Relaxed structures from a DFT study of B on Si's site next to Be on Si's site in SiC (P63mc); 4H polytype, on the Si site with 4 C at 1.89 to 1.90 Å

They can include metastable forms, forms that only their symmetry keeps from distorting, and reference structures, such as a clean host or a free molecule. Many lattices were held, and may come from another functional. Learned potentials proposed many of the starting structures, and made any amorphous part.

A supercell with the defect (1 B, 1 Be, 80 C and 78 Si atoms, charge -1), relaxed in r2SCAN:
160
Lattice="-6.1558 10.6622 0 7.6948 -2.6655 -10.0772 -12.3116 -5.3311 0" pbc="T T T"
Si 4.616 -2.664 -10.075
Si -3.079 0 -10.073
Si 3.078 -0.001 -10.074
C -6.153 -5.328 -8.19
C -3.076 -5.331 -8.194
C -7.694 -2.664 -8.19
C -4.616 -2.666 -8.189
C -1.539 -2.666 -8.187
C 1.54 -2.664 -8.188
C 4.619 -2.658 -8.182
C -9.234 -0.002 -8.191
C -6.151 0 -8.187
C -3.079 -0.003 -8.184
C 0 0 -8.191
C 3.083 0.001 -8.183
C -10.773 2.661 -8.195
C -7.696 2.665 -8.186
C -4.61 2.671 -8.211
C -1.549 2.669 -8.211
C 1.537 2.666 -8.192
C -6.157 5.336 -8.184
C -3.078 5.329 -8.201
C -0.001 5.33 -8.19
Si -4.613 -6.224 -7.575
Si -3.079 -3.556 -7.556
Si 0.001 -3.555 -7.556
Si -6.154 -3.55 -7.553
Si -7.693 -0.888 -7.555
Si -1.539 -0.889 -7.556
Si 1.541 -0.887 -7.552
Si -9.23 1.775 -7.563
Si -6.149 1.783 -7.568
Si -3.084 1.782 -7.568
Si -0.008 1.78 -7.569
Si 3.078 1.779 -7.551
Si -7.693 4.442 -7.56
Si -4.618 4.442 -7.567
Si -1.545 4.441 -7.568
Si 1.538 4.442 -7.56
Si -3.077 7.108 -7.562
Si 0 7.107 -7.56
Si -4.617 -0.894 -7.547
Si 4.625 -0.88 -7.541
C -9.233 -3.552 -5.662
C -3.079 -3.558 -5.663
C -6.151 -3.546 -5.663
C -10.774 -0.89 -5.665
C -7.692 -0.893 -5.667
C -1.539 -0.89 -5.662
C 1.548 -0.884 -5.663
C -12.31 1.775 -5.665
C -9.231 1.77 -5.666
C -6.153 1.776 -5.665
C -3.081 1.775 -5.667
C -0.005 1.778 -5.67
C -10.757 4.429 -5.684
C -7.699 4.443 -5.657
C -4.618 4.446 -5.663
C -1.543 4.442 -5.667
C -6.154 7.111 -5.66
C -3.07 7.117 -5.661
C -7.669 -6.201 -5.631
C -4.616 -0.903 -5.647
Si -9.222 -5.317 -4.996
Si -6.112 -5.3 -5.031
Si -7.696 -2.673 -5.004
Si -4.615 -2.687 -4.993
Si -1.541 -2.668 -5.037
Si -9.229 -0.008 -5.04
Si -6.156 -0.008 -5.032
Si -3.081 -0.005 -5.035
Si 0.004 -0.001 -5.04
Si -13.838 2.679 -5.031
Si -10.768 2.656 -5.046
Si -7.694 2.664 -5.04
Si -4.617 2.666 -5.04
Si -1.543 2.664 -5.042
Si 1.54 2.661 -5.038
Si -9.246 5.334 -5.032
Si -6.16 5.333 -5.039
Si -3.078 5.337 -5.041
Si -0.001 5.328 -5.041
Si -4.613 8.005 -5.034
C -10.777 -2.668 -3.151
C -7.688 -2.674 -3.152
C -12.318 -0.004 -3.151
C -9.234 -0.006 -3.152
C -0.008 -0.001 -3.151
C -10.759 2.64 -3.158
C -7.698 2.662 -3.15
C -1.546 2.661 -3.152
C -11.882 5.306 -3.167
C -9.292 5.325 -3.151
C -3.08 5.342 -3.15
C -9.232 -5.329 -3.145
C -4.614 -2.771 -3.101
C -6.149 -0.018 -3.145
C -3.089 -0.015 -3.147
C -13.827 2.699 -3.146
C -4.619 2.668 -3.149
C -6.18 5.33 -3.149
C -7.7 7.997 -3.149
C -4.61 7.997 -3.146
Si -10.757 -4.456 -2.527
Si -12.313 -1.785 -2.522
Si -9.214 -1.8 -2.526
Si -6.166 -1.836 -2.515
Si -3.103 -1.808 -2.514
Si -13.846 0.905 -2.518
Si -10.772 0.868 -2.516
Si -7.691 0.873 -2.519
Si -4.621 0.88 -2.519
Si -1.547 0.879 -2.52
Si -15.379 3.596 -2.518
Si -12.274 3.571 -2.491
Si -9.25 3.555 -2.517
Si -6.162 3.553 -2.52
Si -3.079 3.558 -2.52
Si -7.737 6.232 -2.513
Si -4.627 6.227 -2.519
B -10.84 6.304 -2.462
Si -6.156 8.883 -2.523
Be -7.975 -4.278 -2.397
C -10.776 6.233 -0.74
C -10.773 -4.446 -0.626
C -12.312 -1.778 -0.626
C -9.232 -1.779 -0.626
C -6.158 -1.776 -0.619
C -13.849 0.891 -0.624
C -10.772 0.886 -0.623
C -7.695 0.887 -0.624
C -4.618 0.89 -0.622
C -1.54 0.889 -0.624
C -15.387 3.553 -0.62
C -12.306 3.555 -0.616
C -9.238 3.551 -0.626
C -6.157 3.553 -0.623
C -3.079 3.556 -0.625
C -13.857 6.223 -0.627
C -7.701 6.222 -0.627
C -4.62 6.219 -0.625
C -9.232 8.89 -0.619
C -6.156 8.883 -0.627
Si -12.319 5.365 -0.059
Si -10.767 -2.67 -0.01
Si -7.689 -2.69 -0.013
Si -12.312 -0.002 0
Si -9.232 -0.007 -0.001
Si -6.157 -0.008 -0.002
Si 0.004 -0.001 -0.008
Si -16.925 2.669 -0.004
Si -13.849 2.671 0
Si -7.699 2.664 -0.002
Si -1.54 2.666 -0.003
Si -15.365 5.341 -0.014
Si -9.267 5.347 -0.042
Si -6.163 5.332 -0.004
Si -3.079 5.334 -0.001
Si -10.777 7.981 -0.031
Si -7.699 7.999 -0.003
